Calculated properties

According to r²SCAN+rVV10, SmBaCl5 (C2/c) has a splitting of the top two valence bands of 0.30 eV.